DFT results

With RPBE//r2SCAN+rVV10, we obtain for the etch step (*Si)3CH + Cl(g) → (*Si)3C• + HCl(g) (Cl• taking H) on 4H-SiC(000-1) surface terminated by one H on every topmost C atom (0.98 nm² supercell) (remark: not checked against measurements; on the hexagonally stacked one of this polytype's two terraces; without the halogen atom's spin-orbit coupling) a reaction energy ΔE = E(separated products) − E(separated reactants) of -0.24 eV.

With r2SCAN+rVV10//rev-vdW-DF2, we obtain for H2O* + Cl* → HCl* + OH* over Al/Cu-terminated η2-CuAl(001), axes labelled so that b < c < a (remark: not checked against measurements) a reaction energy with each species adsorbed separately of 0.95 eV.

Calculations on the reaction CH2C* → CH2* + C* on Al-terminated D023-ZrAl3(110) with optB88-vdW//rev-vdW-DF2 (remark: not checked against measurements) yield a reaction energy with each species adsorbed separately of 0.02 eV.

With rev-vdW-DF2, we obtain for the reaction MoBr4* + SiH3* → MoBr3* + SiH3Br* on tetragonal MoSi2(110) with a mixed Mo/Si termination (remark: this method puts whole depositions too far uphill) a reaction energy with each species adsorbed separately of 0.49 eV.

With r2SCAN+rVV10//rev-vdW-DF2, we obtain for the step Al(CH3)2Cl* + CuI* → Al(CH3)2ClI* + Cu* on θ-CuAl2(101) terminated by Al/Cu (remark: this method puts whole depositions too far uphill) a reaction energy with each species adsorbed separately of 0.53 eV.

With r2SCAN+rVV10//rev-vdW-DF2, we obtain for the reaction Ru(acac)3* → Ru(acac)2* + acac* on Al/Ru-terminated RuAl(110) (acac: acetylacetonate) (remark: this method puts whole depositions too far uphill; the slab's lower magnetic state isn't used) a reaction energy with each species adsorbed separately of -1.20 eV.

With r2SCAN+rVV10//rev-vdW-DF2, we obtain for the surface reaction Ir(CH2CHCH2)(CO)3_ads → Ir(CO)3_ads + CH2CHCH2_ads over Ir(100) (remark: this method puts whole depositions too far uphill) a reaction energy with each species adsorbed separately of -0.53 eV.

With RPBE//r2SCAN+rVV10, we obtain for the reaction GeH3SiH3(g) → GeH3* + SiH3* (dissociative adsorption) at two bonded surface atoms (bare Ge and bare Ge) on otherwise H-terminated Ge(110) (1.36 nm² supercell) (remark: not checked against measurements; other bonds change too; the product isn't quite the equation's) a reaction energy relative to the separated reactants of 0.53 eV.